| compound | space group | case | theory | remark | result |
|---|---|---|---|---|---|
| 1T-TaS₂ | - | +1.2% uniaxial strain along [11-20] | optB88-vdW | - | density of electronic states g(E) within roughly 0.2 eV on either side of the Fermi level 0.557 states/eV per atom; Fermi velocity averaged over the Fermi surface 4.842 10⁵ m/s; strain energy 1.466 meV atom⁻¹; uniaxial stress (+ tensile, − compressive) 1.793 GPa |
| Ru₆TiW | #187 | - | r²SCAN | - | density of electronic states g(E) within roughly 0.2 eV on either side of the Fermi level 1.150 states/eV per atom |
| WNbSiC₃ | #156 | -1.6% biaxial strain in the (10-10) plane | r2SCAN-L | - | density of electronic states g(E) within roughly 0.2 eV on either side of the Fermi level 0.422 states/eV per atom; strain energy 9.249 meV atom⁻¹; ⟨σ_∥⟩ (tension positive) -7.290 GPa |
| ZrGaAl2 | I4/mmm | at 20 GPa | LDA | - | density of electronic states g(E) within roughly 0.2 eV on either side of the Fermi level 0.286 states/eV per atom; Fermi velocity averaged over the Fermi surface 6.810 10⁵ m/s |
| ordered SrNiRuSi₁.₅Ge₀.₅ | #5 | - | r2SCAN+rVV10 | - | density of electronic states g(E) within roughly 0.2 eV on either side of the Fermi level 0.347 states/eV per atom |
| MoTiZrN₃ | #44 | - | HSE06 | - | density of electronic states g(E) within roughly 0.2 eV on either side of the Fermi level 0.233 states/eV per atom |
| MoTa₃Si₂C₂ | #156 | on the lattice of Ta3MoGa2C2 | HSE06 | - | density of electronic states g(E) within roughly 0.2 eV on either side of the Fermi level 0.389 states/eV per atom |
| Fe₂LiSi | #225 | - | r²SCAN | - | density of electronic states g(E) within roughly 0.2 eV on either side of the Fermi level 0.938 states/eV per atom; Fermi velocity averaged over the Fermi surface 3.292 10⁵ m/s; spin polarization near E_F -70.43 %; largest local spin magnetic moment μ_spin 2.833 μB |
| ordered Sn₀.₅Ge₀.₅ | #187 | +1.5% uniaxial strain along [0001], other dimensions held | r²SCAN | - | density of electronic states g(E) within roughly 0.2 eV on either side of the Fermi level 0.026 states/eV per atom; strain energy 2.452 meV atom⁻¹; uniaxial stress (+ tensile, − compressive) 1.810 GPa |
| MnFe2Si | Fm-3m | +0.75% uniaxial strain along [001] | HSE06 | - | density of electronic states g(E) within roughly 0.2 eV on either side of the Fermi level 0.525 states/eV per atom; spin polarization near E_F -49.31 %; largest local spin magnetic moment μ_spin 3.496 μB |
| InPdNi₂ | #123 | - | r²SCAN | - | density of electronic states g(E) within roughly 0.2 eV on either side of the Fermi level 0.716 states/eV per atom; spin polarization near E_F -66.98 %; largest local spin magnetic moment μ_spin 0.443 μB |
| In₄BP₄Sb | #160 | at 3 GPa | HSE06 | doubtful | density of electronic states g(E) within roughly 0.2 eV on either side of the Fermi level 0.059 states/eV per atom |
| Cu₂ZrSi₂ | #139 | - | r²SCAN | - | density of electronic states g(E) within roughly 0.2 eV on either side of the Fermi level 0.245 states/eV per atom; unscreened plasma energy averaged over polarisation directions 2.946 eV; Drude ħω_p (ab-plane component) 2.969 eV; ħω_p,c 2.901 eV; direction-averaged resistivity scaling figure of merit (ρ_0λ) 29.22 10⁻¹⁶ Ω m²; ab-plane ρ × λ 30.07 10⁻¹⁶ Ω m² |
| Pd₄Rh₂La | #139 | - | r2SCAN-L | - | density of electronic states g(E) within roughly 0.2 eV on either side of the Fermi level 1.008 states/eV per atom |
| Ag₂CuAu₃ | #12 | -1.5% uniaxial strain along [010] | PBEsol+D3(BJ) | - | density of electronic states g(E) within roughly 0.2 eV on either side of the Fermi level 0.260 states/eV per atom |
| CaMgZn2In | I-4m2 | - | HSE03 | - | density of electronic states g(E) within roughly 0.2 eV on either side of the Fermi level 0.422 states/eV per atom |